With Boltzmann equation in r2SCAN+rVV10, we obtain for SnCu2Br6 in R-3 (remark: relaxed again to a c axis 11% shorter than its try's) a share of the lattice thermal conductivity that is tunnelling between modes at 300 K by the Boltzmann equation in r2SCAN of 11.73 %, a ratio of the best direction's lattice thermal conductivity to the worst's at 300 K by the Boltzmann equation in r2SCAN of 2.40, a lattice thermal conductivity in its worst direction at 300 K by the Boltzmann equation in r2SCAN of 0.46 W/(m K), a mean width of the phonons, as a share of their frequency, at 300 K by the Boltzmann equation in r2SCAN of 4.45 % and a mean lattice thermal conductivity at 300 K by the Boltzmann equation in r2SCAN of 0.89 W/(m K). Calculations on TiGeO4 in Cmmm with Boltzmann equation in r2SCAN yield a share of the lattice thermal conductivity that is tunnelling between modes at 300 K by the Boltzmann equation in r2SCAN of 2.59 %, a ratio of the best direction's lattice thermal conductivity to the worst's at 300 K by the Boltzmann equation in r2SCAN of 2.18, a lattice thermal conductivity in its worst direction at 300 K by the Boltzmann equation in r2SCAN of 12.61 W/(m K), a mean width of the phonons, as a share of their frequency, at 300 K by the Boltzmann equation in r2SCAN of 2.40 % and a mean lattice thermal conductivity in r2SCAN at 300 K of 18.8 W/(m K). With Boltzmann equation in r2SCAN, we obtain for Hg3MgS4 in P-43m a share of the lattice thermal conductivity that is tunnelling between modes at 300 K by the Boltzmann equation in r2SCAN of 27.14 %, a ratio of the best direction's lattice thermal conductivity to the worst's at 300 K by the Boltzmann equation in r2SCAN of 1.00, a lattice thermal conductivity in its worst direction at 300 K by the Boltzmann equation in r2SCAN of 0.63 W/(m K), a mean width of the phonons, as a share of their frequency, at 300 K by the Boltzmann equation in r2SCAN of 7.23 % and a mean lattice thermal conductivity in r2SCAN at 300 K of 0.635 W/(m K). With Boltzmann equation in r2SCAN, we obtain for AgAl3As2Te2 in P-4m2 a share of the lattice thermal conductivity that is tunnelling between modes at 300 K by the Boltzmann equation in r2SCAN of 3.00 %, a ratio of the best direction's lattice thermal conductivity to the worst's at 300 K by the Boltzmann equation in r2SCAN of 3.06, a lattice thermal conductivity in r2SCAN at 300 K in the worst direction of 1.00 W/(m K), a mean width of the phonons, as a share of their frequency, at 300 K by the Boltzmann equation in r2SCAN of 1.90 % and a mean lattice thermal conductivity at 300 K by the Boltzmann equation in r2SCAN of 2.93 W/(m K). Calculations on silicon monotelluride in Cmc2_1 with Boltzmann equation in r2SCAN+rVV10 (remark: relaxed again to a volume 8% larger than its try's) yield a share of the lattice thermal conductivity that is tunnelling between modes at 300 K by the Boltzmann equation in r2SCAN of 0.25 %, a ratio of the best direction's lattice thermal conductivity to the worst's at 300 K by the Boltzmann equation in r2SCAN of 8.82, a lattice thermal conductivity in r2SCAN with dispersion forces at 300 K in the worst direction of 1.57 W/(m K), a mean width of the phonons, as a share of their frequency, in r2SCAN with dispersion forces at 300 K of 0.8 % and a mean lattice thermal conductivity at 300 K by the Boltzmann equation in r2SCAN of 9.55 W/(m K). With Boltzmann equation in r2SCAN, we obtain for Al2InN3 in Cmc2_1 a share of the lattice thermal conductivity that is tunnelling between modes at 300 K by the Boltzmann equation in r2SCAN of 0.00 %, a ratio of the best direction's lattice thermal conductivity to the worst's at 300 K by the Boltzmann equation in r2SCAN of 1.07, a lattice thermal conductivity in its worst direction at 300 K by the Boltzmann equation in r2SCAN of 61.09 W/(m K), a mean width of the phonons, as a share of their frequency, at 300 K by the Boltzmann equation in r2SCAN of 0.40 % and a mean lattice thermal conductivity in r2SCAN at 300 K of 63.7 W/(m K). Calculations on chalcopyrite cadmium silicon arsenide with Boltzmann equation in r2SCAN yield a share of the lattice thermal conductivity that is tunnelling between modes at 300 K by the Boltzmann equation in r2SCAN of 1.52 %, a ratio of the best direction's lattice thermal conductivity to the worst's at 300 K by the Boltzmann equation in r2SCAN of 1.12, a lattice thermal conductivity in its worst direction at 300 K by the Boltzmann equation in r2SCAN of 7.13 W/(m K), a mean width of the phonons, as a share of their frequency, at 300 K by the Boltzmann equation in r2SCAN of 0.99 % and a mean lattice thermal conductivity in r2SCAN at 300 K of 7.69 W/(m K). Calculations on ilmenite cadmium titanate with Boltzmann equation in r2SCAN+rVV10 yield a share of the lattice thermal conductivity that is tunnelling between modes at 300 K by the Boltzmann equation in r2SCAN of 5.94 %, a ratio of the best direction's lattice thermal conductivity to the worst's at 300 K by the Boltzmann equation in r2SCAN of 1.17, a lattice thermal conductivity in its worst direction at 300 K by the Boltzmann equation in r2SCAN of 6.01 W/(m K), a mean width of the phonons, as a share of their frequency, at 300 K by the Boltzmann equation in r2SCAN of 2.66 %, a mean lattice thermal conductivity at 300 K by the Boltzmann equation in r2SCAN of 6.70 W/(m K) and a mean lattice thermal conductivity in r2SCAN with dispersion forces at 300 K in grains of 20 nm of 2.6 W/(m K).